First-principles data

| Compound | Symmetry | Case | Theory | Result |
|---|---|---|---|---|
| Mg8Cs2Te9 | Pm-3m, no. 221 | temperature: 300 | Boltzmann equation in PET-MAD, on a structure that the potential relaxed and DFT didn't | mean phonon thermal conductivity κ_ph at 300 K from the Peierls-Boltzmann equation with a learned interatomic potential 0.76 W/(m K); highest principal lattice thermal conductivity at 300 K from the Peierls–Boltzmann equation with a machine-learned force field 0.76 W/(m K); κ_L along the lowest-κ direction at 300 K (MLIP, BTE) 0.76 W/(m K); κ_L anisotropy (max/min) at 300 K from the phonon BTE with an ML potential 1.00; average isotopically pure lattice thermal conductivity at 300 K (BTE, machine-learning potential) 0.76 W/(m K); phonon ⟨Γ/ω⟩ at 300 K (MLIP, BTE) 2.02 % |
| In9Cu2Eu3 | Immm, no. 71 | - | r2SCAN meta-GGA | shear modulus G 26 GPa; Young's modulus 66 GPa |